Simulation summary

According to r2SCAN, InGaZnO4:Se (R3m, 11.1% substitution on the Ga site, [Se] = 1.4×10²¹ cm⁻³) (Ga and Zn ordered into separate layers, periodic C_1h impurity centers in the neutral charge state, lattice vectors from r2SCAN before doping, SOC off) (remark: not checked against measurements; another form is close in energy, and other methods may prefer it; other states lie between the host-like edges) has a theoretical E_LUMO − E_HOMO of the doped cell over the sampled k-points of 1.081 eV.
At the TASK on r²SCAN geometries level, O-doped AlAs (F-43m, 3.4×10²⁰ cm⁻³, 1.56% of As sites substituted) (periodic doping, neutral charge state, lattice vectors held at pristine r2SCAN values, 3m symmetry at the dopant, SOC off) (remark: not checked against measurements; other states lie between the host-like edges) shows a theoretical E_LUMO − E_HOMO of the doped cell over the sampled k-points of 1.107 eV.
At the r²SCAN on r²SCAN+rVV10 geometries level, 2H-MoTe2 (P63/mmc) with O on 6.25% of the Te sites (1.6×10²¹ cm⁻³) (bulk layered crystal, periodic array of neutral dopants, at the undoped r2SCAN+rVV10 lattice, no spin-orbit coupling) (remark: not checked against measurements; other states lie between the host-like edges) shows a theoretical E_LUMO − E_HOMO of the doped cell over the sampled k-points of 0.216 eV.
At the TASK on r²SCAN geometries level, AlSb (F-43m) with C on 6.25% of the Al sites (1.1×10²¹ cm⁻³) (periodic array of neutral dopants, at the undoped r2SCAN+rVV10 lattice, no spin-orbit coupling) (remark: not checked against measurements; a negative gap means that bands overlap) shows a theoretical E_LUMO − E_HOMO of the doped cell over the sampled k-points of -0.172 eV.
According to HSE06 on r²SCAN geometries, MgZnO2 (Pmc21) with Ge on 12.5% of the Zn sites (2.6×10²¹ cm⁻³) (ordered alloy, periodic array of neutral dopants, at the undoped r2SCAN lattice, site symmetry m, no spin-orbit coupling) (remark: not checked against measurements; the host is distorted throughout the cell; another form is close in energy, and other methods may prefer it) has a theoretical E_LUMO − E_HOMO of the doped cell over the sampled k-points of 2.821 eV.
At the r²SCAN on r²SCAN+rVV10 geometries level, 2H-MoTe2 (P63/mmc) with Re on 12.5% of the Mo sites (1.6×10²¹ cm⁻³) (bulk layered crystal, periodic array of neutral dopants, at the undoped r2SCAN+rVV10 lattice, site symmetry mm2, no spin-orbit coupling) (remark: not checked against measurements; another form is close in energy, and other methods may prefer it) shows a theoretical E_LUMO − E_HOMO of the doped cell over the sampled k-points of 0.088 eV.